First-principles data

## alpha-alumina (space group R-3c, No. 167), N-N pair (N_O–N_O), +2 charge state, S = 1, near-C1 symmetry
DD-PBE0 on HSE06 geometries results
net spin on all the Al atoms: 0.18 electrons
net spin on all the N atoms: 1.62 electrons
net spin on all the O atoms: 0.20 electrons

## AlN (aluminum nitride), native N interstitial (N_i), -2 charge state, S = 1/2, symmetry close to Cs
r²SCAN on HSE06 geometries results
remark: this charge is never the stable one
net spin on all the Al atoms: 0.07 electrons
net spin on all the N atoms: 0.93 electrons